First-principles data

## O vacancy near the amorphous SiO2/amorphous InGaZnO4 interface, distance to interface 1 = 4.1 Å, in a-SiO2, Si coordination number 2
TASK results
remark: one site in one model; a metastable level in HSE06; not converged with the cell's size; the same calculation in HSE06 missed its lab check
+1/0 trap level above the valence band edge of amorphous InGaZnO4: 1.84 eV

## interstitial H near the interface of amorphous Al2O3 on amorphous InGaZnO4, 1.7 Å into the amorphous InGaZnO4 from interface 2, bonded to 1 O at charge +1, bonded to 1 In at charge -1
HSE06 results
remark: one site in one model; one charge is only metastable; the glass itself may hold the carrier; this method missed its lab check
+1/-1 trap level above the valence band edge of amorphous InGaZnO4: 3.34 eV
E_CBM(a-InGaZnO4) − ε(+1/-1): -0.71 eV
+1/-1 trap level above the valence band edge of amorphous Al2O3: 3.22 eV
E_CBM(a-Al2O3) − ε(+1/-1): 2.21 eV